DFT results

compound	space group	theory	atomic volume [A^3/atom]
Mg3MnTe4	Pmn2_1	r²SCAN+rVV10	33